DFT-r2SCAN run on hexagonal Ag2In3Y3 (space group P-62m, hexagonal) finished: nearest neighbours (Ag–In) = 3.01 Å, nearest neighbours (Y–Ag) = 3.03 Å
DFT-r2SCAN run on tetragonal Bi2Mn3O2Ra2 (space group I4/mmm, tetragonal) finished: nearest neighbours (Mn–O) = 2.22 Å, nearest neighbours (Mn–Bi) = 2.82 Å, nearest neighbours (Ra–O) = 2.85 Å